Calculated properties

intergranular titanium diffusion along the Σ3(111)[1-10] symmetrical tilt boundary in fcc aluminum | DFT (r2SCAN) (remark: this method missed its lab check) | migration barrier of the Ti_Al–V_Al complex in the [1-10] direction: 1.72 eV | migration barrier of the Ti_Al–V_Al complex in the [11-2] direction: 1.72 eV